Computed values

Fm-3m Co2MnGa(100) on Pnma CaSnO3(010)
functional: r2SCAN+rVV10 with HSE06 band edges
remark: this method failed a lab check: a barrier's change between two metals on one substrate
Schottky barrier to the conduction band: 0.93 eV
Schottky barrier to the valence band: 3.28 eV

NbSi2/Ge(111) metal-semiconductor junction
functional: r2SCAN with HSE06 band edges
Schottky barrier to the conduction band: 0.58 eV
Schottky barrier to the valence band: 0.07 eV